Simulation summary

Compound; Space group; Method; Result
Zr₂Sb; I4/mmm, no. 139; r2SCAN; magnetization M 0.00 μB/atom
ScCu4P2; P42/mnm; LDA; "G-modulus 69 GPa; Young's modulus of elasticity 181 GPa"